Computed values

Au₂P₂Se₃O [Cm, monoclinic] | r²SCAN+D3(BJ) | formation energy -0.25 eV/atom
Mg2ScPd2 [C2/m], -0.8% uniaxial strain along [001] | GGA-PBEsol | electronic density of states near the Fermi level (within about 0.2 eV) 0.483 states/eV per atom | strain energy Es 0.204 meV atom⁻¹ | uniaxial stress σ (positive in tension) -0.302 GPa
τ-manganese aluminum [P4/mmm, tetragonal], -1.6% isotropic strain within the (110) plane | PBEsol+DMFT | calculated band gap 0.00 eV
SnCoMg₂ [P6₃/mmc, hexagonal], +1% uniaxial strain parallel to [112̄0] | HSE (remark: without LO-TO splitting) | top zone-centre optical mode 294 cm-1
SnAuCu [I4/mmm, tetragonal], +0.5% isotropic strain within the (001) plane | GGA-PBEsol | V/N 17.8 Å³/atom
InAlAc₂Te₄ [Pm, monoclinic] | r²SCAN | harmonic average of the effective mass of holes over crystal directions 0.320 m_e | ω_max(Γ) of the simulation cell 275.9 cm-1 | ΔH_mix relative to AcAlTe₂ (P21/m) and AcInTe₂ (P21/m) 7.797 meV atom⁻¹
Bi₂BeK₄ [R3̄m, rhombohedral] | PET-OMat-S (machine-learned potential) | C44 1.70 GPa | ω_max(Γ) of the simulation cell 639.3 cm-1 | νH 0.359 | speed of sound (longitudinal, polycrystalline) 2.277 km/s | speed of sound (shear waves, polycrystal) 1.068 km/s | θD from elastic constants 101.8 K
AlGaIn₂N₄ [R3m, rhombohedral] | GGA-PBEsol | V/N 13.1 Å³/atom
Sn₂Hf₂O [P3̄m1, trigonal] | TPSS | formation energy -1.00 eV/atom
AuAg₂MnS₄ [I4̄2m, tetragonal], +1% isotropic strain within the (001) plane | PBEsol+DMFT | largest paramagnetic-state d-shell local moment at long times 2.815 μ_B | instantaneous d-shell moment (maximum over sites) 3.217 μ_B
CuNi₄Sc [F4̄3m, cubic], at 2 gigapascals | WC | electronic density of states near the Fermi level (within about 0.2 eV) 1.036 states/eV per atom
In₂AlRbI₆ [R3, rhombohedral] | GGA-PBEsol | effective mass of electrons 1.60 m_e